[DFT-r2SCAN] tetragonal YHg2Al2 in I4/mmm, #139: formation energy from the elements = -0.34 eV/atom
[DFT-PBEsol] orthorhombic In7AlP8 in Amm2, #38: formation energy from the elements = -0.25 eV/atom
[OFR2] CoPt3 in P4/mmm: mean density of states in a window of roughly ±0.2 eV centred on E_F = 1.092 states/eV per atom, average electron speed at the Fermi level = 3.920 10⁵ m/s, spin polarization near E_F = -17.39 %, maximum spin magnetic moment on a single atom = 2.028 μB; vs lab value: CoPt3 (Cu3Au type, Pm-3m): ordered moment 1.64 μB (for Co, atomically ordered)
[OFR2] FePt2Ga in I4/mmm, +2% uniaxial strain along [001]: mean density of states in a window of roughly ±0.2 eV centred on E_F = 0.394 states/eV per atom, average electron speed at the Fermi level = 5.603 10⁵ m/s, spin polarization near E_F = -35.08 %, maximum spin magnetic moment on a single atom = 2.995 μB
[HSE06+D3] monoclinic C2H6Zn in P21/c, #14, P = 2 GPa: atomic volume = 8.5 Å³/atom
[DFT-PBEsol] tetragonal BaLuFe2O5 in P4/mmm, #123: atomic volume = 11.8 Å³/atom
[BEEF-vdW] α-cristobalite GeO2 in P41212: B_0 = 26 GPa; vs lab value: GeO2 (amorphous): bulk modulus 23.9 GPa
[DFT-PBEsol] tetragonal Zn3FeS4 in I-42m, #121: B_0 = 78 GPa